Computed values

r²SCAN + a Boltzmann size-effect model gives β-MgPd3 (Pm-3m) ((001) top surface, current in that plane and perpendicular to [100], single crystal with fully diffuse surfaces) (remark: not checked against measurements; its bulk resistivity comes from a calculation that missed its lab check) a ρ(295 K) of a square wire, w = h = 5 nm of 26.7 uOhm cm, a ρ(295 K) of a square wire, w = h = 10 nm of 18.0 uOhm cm and a ρ(295 K) of a square wire, w = h = 20 nm of 13.1 uOhm cm.
r²SCAN + a Boltzmann size-effect model gives LiPt$_{7}$ (Fm$\bar{3}$m, No. 225) ((001) single crystal, in-plane transport perpendicular to [110], fully diffuse surface scattering (p = 0)) (remark: not checked against measurements; its bulk resistivity comes from a calculation that missed its lab check) a ρ(295 K) of a square wire, w = h = 5 nm of 19.5 uOhm cm, a ρ(295 K) of a square wire, w = h = 10 nm of 15.6 uOhm cm and a ρ(295 K) of a square wire, w = h = 20 nm of 13.4 uOhm cm.
r²SCAN + a Boltzmann size-effect model gives ZrSi$_{2}$ (Cmcm, No. 63) ((110) single crystal, in-plane transport perpendicular to [001], fully diffuse surface scattering (p = 0)) (remark: not checked against measurements; its bulk resistivity comes from a calculation that missed its lab check) a ρ(295 K) of a square wire, w = h = 5 nm of 118 uOhm cm, a ρ(295 K) of a square wire, w = h = 10 nm of 75.6 uOhm cm and a ρ(295 K) of a square wire, w = h = 20 nm of 53.6 uOhm cm.
PBEsol + a Boltzmann size-effect model predicts that Ni3Sn-type MoRh$_{3}$ (no grain boundaries, completely diffuse surface scattering, orientation average) (remark: not checked against measurements; its bulk resistivity comes from a calculation that missed its lab check) has a ρ(295 K) of a square wire, w = h = 5 nm of 36.7 uOhm cm, a ρ(295 K) of a square wire, w = h = 10 nm of 27.1 uOhm cm, a ρ(295 K) of a square wire, w = h = 20 nm of 22.1 uOhm cm and a ρ(295 K) of a square wire, w = h = 50 nm of 19.1 uOhm cm.
r²SCAN + a Boltzmann size-effect model gives Au$_{3}$In (Pmmn, No. 59) ((001) top surface, current along [100], single crystal, fully diffuse surfaces, setting with a < b) (remark: not checked against measurements; its bulk resistivity comes from a calculation that missed its lab check) a ρ(295 K) of a square wire, w = h = 5 nm of 26.6 uOhm cm, a ρ(295 K) of a square wire, w = h = 10 nm of 17.4 uOhm cm and a ρ(295 K) of a square wire, w = h = 20 nm of 13.0 uOhm cm.
r²SCAN + a Boltzmann size-effect model gives Li$_{2}$AuIn (F$\bar{4}$3m, No. 216) (no grain boundaries, completely diffuse surface scattering, orientation average) (remark: not checked against measurements; its bulk resistivity comes from a calculation that missed its lab check) a ρ(295 K) of a square wire, w = h = 5 nm of 27.9 uOhm cm, a ρ(295 K) of a square wire, w = h = 10 nm of 18.3 uOhm cm, a ρ(295 K) of a square wire, w = h = 20 nm of 13.4 uOhm cm and a ρ(295 K) of a square wire, w = h = 50 nm of 10.6 uOhm cm.
r²SCAN + a Boltzmann size-effect model predicts that CsCl-type ScRu ((001) single crystal, in-plane transport perpendicular to [100], fully diffuse surface scattering (p = 0)) (remark: not checked against measurements; its bulk resistivity comes from a calculation that missed its lab check) has a ρ(295 K) of a square wire, w = h = 5 nm of 14.5 uOhm cm, a ρ(295 K) of a square wire, w = h = 10 nm of 10.6 uOhm cm and a ρ(295 K) of a square wire, w = h = 20 nm of 8.58 uOhm cm.
r²SCAN + a Boltzmann size-effect model gives MAX-phase V$_{2}$GaC ((11$\bar{2}$0) surface orientation, [1$\bar{1}$00] transport direction, no grain boundaries, purely diffuse surface scattering) (remark: not checked against measurements; its bulk resistivity comes from a calculation that missed its lab check) a ρ(295 K) of a square wire, w = h = 5 nm of 32.3 uOhm cm, a ρ(295 K) of a square wire, w = h = 10 nm of 24.8 uOhm cm and a ρ(295 K) of a square wire, w = h = 20 nm of 21.0 uOhm cm.
r²SCAN + a Boltzmann size-effect model predicts that LiPt (P$\bar{6}$m2, No. 187) ((11$\bar{2}$0) single crystal, in-plane transport perpendicular to [0001], fully diffuse surface scattering (p = 0)) (remark: not checked against measurements; its bulk resistivity comes from a calculation that missed its lab check) has a ρ(295 K) of a square wire, w = h = 5 nm of 15.1 uOhm cm, a ρ(295 K) of a square wire, w = h = 10 nm of 9.14 uOhm cm and a ρ(295 K) of a square wire, w = h = 20 nm of 6.10 uOhm cm.
r²SCAN + a Boltzmann size-effect model gives lithium-intercalated graphite (LiC$_{6}$) ((11$\bar{2}$0) surface orientation, [0001] transport direction, no grain boundaries, purely diffuse surface scattering) (remark: not checked against measurements; its bulk resistivity comes from a calculation that missed its lab check) a ρ(295 K) of a square wire, w = h = 5 nm of 138 uOhm cm, a ρ(295 K) of a square wire, w = h = 10 nm of 79.2 uOhm cm and a ρ(295 K) of a square wire, w = h = 20 nm of 48.2 uOhm cm.
r²SCAN + a Boltzmann size-effect model gives CaPt5 (P6/mmm) ((10-10) top surface, current along [0001], single crystal with fully diffuse surfaces) (remark: not checked against measurements; its bulk resistivity comes from a calculation that missed its lab check) a ρ(295 K) of a square wire, w = h = 5 nm of 20.4 uOhm cm, a ρ(295 K) of a square wire, w = h = 10 nm of 17.3 uOhm cm and a ρ(295 K) of a square wire, w = h = 20 nm of 15.4 uOhm cm.
r²SCAN + a Boltzmann size-effect model predicts that B2 RhAl (Pm$\bar{3}$m, No. 221) ((001) single crystal, in-plane transport perpendicular to [100], fully diffuse surface scattering (p = 0)) (remark: not checked against measurements; its bulk resistivity comes from a calculation that missed its lab check) has a ρ(295 K) of a square wire, w = h = 5 nm of 54.9 uOhm cm, a ρ(295 K) of a square wire, w = h = 10 nm of 30.1 uOhm cm and a ρ(295 K) of a square wire, w = h = 20 nm of 17.4 uOhm cm.
r²SCAN + a Boltzmann size-effect model predicts that Pt2Si (I4/mmm) ((001) top surface, current in that plane and perpendicular to [100], single crystal with fully diffuse surfaces) (remark: not checked against measurements; its bulk resistivity comes from a calculation that missed its lab check) has a ρ(295 K) of a square wire, w = h = 5 nm of 43.9 uOhm cm, a ρ(295 K) of a square wire, w = h = 10 nm of 24.3 uOhm cm and a ρ(295 K) of a square wire, w = h = 20 nm of 14.4 uOhm cm.
r²SCAN + a Boltzmann size-effect model predicts that AlB2-type VB2 (P6/mmm) (averaged over orientations, single crystal with fully diffuse surfaces) (remark: not checked against measurements; its bulk resistivity comes from a calculation that missed its lab check) has a ρ(295 K) of a square wire, w = h = 5 nm of 22.4 uOhm cm, a ρ(295 K) of a square wire, w = h = 10 nm of 15.1 uOhm cm, a ρ(295 K) of a square wire, w = h = 20 nm of 11.4 uOhm cm and a ρ(295 K) of a square wire, w = h = 50 nm of 9.30 uOhm cm.
r²SCAN + a Boltzmann size-effect model gives CaCu$_{2}$Si$_{2}$ (I4/mmm, No. 139) ((111) surface orientation, [1$\bar{1}$0] transport direction, no grain boundaries, purely diffuse surface scattering) (remark: not checked against measurements; its bulk resistivity comes from a calculation that missed its lab check) a ρ(295 K) of a square wire, w = h = 5 nm of 33.8 uOhm cm, a ρ(295 K) of a square wire, w = h = 10 nm of 21.6 uOhm cm and a ρ(295 K) of a square wire, w = h = 20 nm of 15.4 uOhm cm.
r²SCAN + a Boltzmann size-effect model gives YCo2Si2 (I4/mmm) ((100) top surface, current along [010], single crystal with fully diffuse surfaces) (remark: not checked against measurements; its bulk resistivity comes from a calculation that missed its lab check) a ρ(295 K) of a square wire, w = h = 5 nm of 54.4 uOhm cm, a ρ(295 K) of a square wire, w = h = 10 nm of 35.9 uOhm cm and a ρ(295 K) of a square wire, w = h = 20 nm of 26.1 uOhm cm.
r²SCAN + a Boltzmann size-effect model gives beta-WB ((010) single crystal, in-plane transport perpendicular to [001], fully diffuse surface scattering (p = 0)) (remark: not checked against measurements; its bulk resistivity comes from a calculation that missed its lab check) a ρ(295 K) of a square wire, w = h = 5 nm of 37.4 uOhm cm, a ρ(295 K) of a square wire, w = h = 10 nm of 26.8 uOhm cm and a ρ(295 K) of a square wire, w = h = 20 nm of 21.5 uOhm cm.
r²SCAN + a Boltzmann size-effect model predicts that Pd$_{2}$In$_{3}$ (P$\bar{3}$m1, No. 164) ((10$\bar{1}$0) single crystal, in-plane transport perpendicular to [$\bar{1}$2$\bar{1}$0], fully diffuse surface scattering (p = 0)) (remark: not checked against measurements; its bulk resistivity comes from a calculation that missed its lab check) has a ρ(295 K) of a square wire, w = h = 5 nm of 35.1 uOhm cm, a ρ(295 K) of a square wire, w = h = 10 nm of 24.8 uOhm cm and a ρ(295 K) of a square wire, w = h = 20 nm of 18.7 uOhm cm.
r²SCAN + a Boltzmann size-effect model gives RuSb (Pnma) ((001) top surface, current in that plane and perpendicular to [010], single crystal with fully diffuse surfaces) (remark: not checked against measurements; its bulk resistivity comes from a calculation that missed its lab check) a ρ(295 K) of a square wire, w = h = 5 nm of 136 uOhm cm, a ρ(295 K) of a square wire, w = h = 10 nm of 116 uOhm cm and a ρ(295 K) of a square wire, w = h = 20 nm of 106 uOhm cm.
r²SCAN + a Boltzmann size-effect model predicts that YPd$_{2}$Si$_{2}$ (I4/mmm, No. 139) ((001) surface orientation, [100] transport direction, no grain boundaries, purely diffuse surface scattering) (remark: not checked against measurements; its bulk resistivity comes from a calculation that missed its lab check) has a ρ(295 K) of a square wire, w = h = 5 nm of 55.6 uOhm cm, a ρ(295 K) of a square wire, w = h = 10 nm of 37.8 uOhm cm and a ρ(295 K) of a square wire, w = h = 20 nm of 28.8 uOhm cm.
r²SCAN + a Boltzmann size-effect model predicts that L12 NbRu$_{3}$ ((111) surface orientation, [10$\bar{1}$] transport direction, no grain boundaries, purely diffuse surface scattering) (remark: not checked against measurements; its bulk resistivity comes from a calculation that missed its lab check) has a ρ(295 K) of a square wire, w = h = 5 nm of 23.2 uOhm cm, a ρ(295 K) of a square wire, w = h = 10 nm of 18.0 uOhm cm and a ρ(295 K) of a square wire, w = h = 20 nm of 15.4 uOhm cm.
r²SCAN + a Boltzmann size-effect model gives ε1-Cu$_{3}$Ge ((010) top surface, current along [100], single crystal, fully diffuse surfaces, setting with a < b) (remark: not checked against measurements; its bulk resistivity comes from a calculation that missed its lab check) a ρ(295 K) of a square wire, w = h = 5 nm of 20.4 uOhm cm, a ρ(295 K) of a square wire, w = h = 10 nm of 13.3 uOhm cm and a ρ(295 K) of a square wire, w = h = 20 nm of 9.58 uOhm cm.
r²SCAN + a Boltzmann size-effect model gives YNi2Si2 (I4/mmm) ((110) top surface, current in that plane and perpendicular to [1-11], single crystal with fully diffuse surfaces) (remark: not checked against measurements; its bulk resistivity comes from a calculation that missed its lab check) a ρ(295 K) of a square wire, w = h = 5 nm of 41.8 uOhm cm, a ρ(295 K) of a square wire, w = h = 10 nm of 30.1 uOhm cm and a ρ(295 K) of a square wire, w = h = 20 nm of 24.1 uOhm cm.
r²SCAN + a Boltzmann size-effect model predicts that L12 TiRh$_{3}$ ((001) single crystal, in-plane transport perpendicular to [100], fully diffuse surface scattering (p = 0)) (remark: not checked against measurements; its bulk resistivity comes from a calculation that missed its lab check) has a ρ(295 K) of a square wire, w = h = 5 nm of 25.5 uOhm cm, a ρ(295 K) of a square wire, w = h = 10 nm of 18.8 uOhm cm and a ρ(295 K) of a square wire, w = h = 20 nm of 15.3 uOhm cm.